First-principles data

WC gives potassium metaantimonate [Pm-3m, No. 221] (at 2 GPa) a density of states at the Fermi level of 0.146 states/eV per atom. PBE predicts that tungsten has a density of states at the Fermi level of 0.418 states/eV per atom. PBEsol predicts that Hg2TeS [R-3m, No. 166] (on the lattice of Pb2TeS) has a density of states at the Fermi level of 0.782 states/eV per atom. PBE predicts that theta-tantalum nitride [P-6m2, No. 187] (-1.2% biaxial strain in the (0001) plane) has a density of states at the Fermi level of 0.032 states/eV per atom, an energy relative to the unstrained cell of 8.117 meV/atom and a mean in-plane stress, positive in tension of -10.09 GPa.